## GdCo2 [Fd-3m]
DFT (r2SCAN) results
mass per unit volume: 9.75 g/cm^3
energy relative to competing phases: -13 meV per atom
cohesive energy: 4.57 eV atom⁻¹
electronic density of states at the Fermi level N(EF): 1.01 per eV per atom
expt.: density = 9.6 g/cm³

## orthorhombic CdAlPS [I2_12_12_1]
r²SCANh results
E_form: -0.80 eV atom⁻¹